| formula | symmetry | case | functional | remark | surface energy σ [J m⁻²] |
|---|---|---|---|---|---|
| PtNiZn₃ (010) surface | C2/c | 13.6 Å thick | DFT-HSE06 | doubtful: it includes the strain energy of another functional's geometry | 0.9 |